According to r²SCAN, F7Rb2Zn2 (space group #65) has a minimum zinc–fluorine bond distance d_min of 1.85 angstrom and a minimum rubidium–fluorine bond distance d_min of 2.92 angstrom.
At the r2SCAN+rVV10 level, Br12PbSr5 (space group #12) shows a minimum lead–bromine bond distance d_min of 3.04 angstrom and a minimum strontium–bromine bond distance d_min of 3.05 angstrom.
At the r2SCAN+rVV10 level, Ba4I3Pt (space group #13) shows a minimum barium–platinum bond distance d_min of 3.05 angstrom and a minimum barium–iodine bond distance d_min of 3.48 angstrom.
At the r²SCAN level, GeNa2NpO6 (space group #84) shows a minimum germanium–oxygen bond distance d_min of 1.76 angstrom, a minimum neptunium–oxygen bond distance d_min of 1.81 angstrom and a minimum sodium–oxygen bond distance d_min of 2.13 angstrom.